{"compound": "PbSSeSn", "space_group": "C2, #5", "method": "rev-vdW-DF2", "remark": "doubtful: it includes the strain energy of another functional's geometry", "formation energy referenced to the Pmm2 phases of PbSnS2 and PbSnSe2 [meV atom⁻¹]": 6.338}